Computed values

According to HSEsol, tetragonal Ca4GeSe5 (#79) has a theoretical bandgap energy of 2.63 eV. At the PET-OMat-S (machine-learned potential) level, tetragonal ordered In0.4Ga0.4Al0.2As (#119) (+1.6% biaxial strain in the (001) plane) shows an atomic volume of 26.4 Å3/atom. According to LDA, layered lithium niobite (+2.4% biaxial strain in the (11-20) plane) has a strain energy of 11.79 meV per atom and an average in-plane stress (tensile positive) of 8.146 GPa. At the r2SCAN+D3(BJ) level, HfTeSe (C2/m) (at 4 GPa) shows a D(E) averaged from about 0.2 eV below to about 0.2 eV above E_F of 0.100 states/eV per atom. At the optB88-vdW level, monoclinic La4SiSeS2 (#10) (remark: doubtful: it includes the strain energy of another functional's geometry) shows an enthalpy of formation of -1.90 eV atom⁻¹. According to LDA, triclinic AlAgCl3Br (#1) has an atomic volume of 25.6 Å3/atom. At the HSE level, orthorhombic ordered Hg0.75Cd0.25Se0.25Te0.75 (#25) shows a theoretical minimum direct band gap of 0.187 eV. According to LDA, trigonal ordered Al0.25Ga0.75SeF (#156) has an enthalpy of formation of -1.57 eV atom⁻¹. According to r²SCAN, orthorhombic IrLa (#63) has a D(E) averaged from about 0.2 eV below to about 0.2 eV above E_F of 0.241 states/eV per atom, a mean carrier speed at the Fermi energy of 2.829 10⁵ m/s, an intraband plasma frequency ω_p (isotropic average) of 2.027 eV and a mean ρ_0 × λ over crystal directions of 64.32 10⁻¹⁶ Ω m². According to LDA, monoclinic ordered In0.625Al0.375N (#8) has a theoretical minimum direct band gap of 0.561 eV. At the r2SCAN+rVV10 level, monoclinic ordered WSe0.5STe0.5 (#8) shows a theoretical bandgap energy of 0.58 eV. At the GGA-PBEsol level, Ni2PtPd (P4/mmm) shows an atomic volume of 12.7 Å3/atom.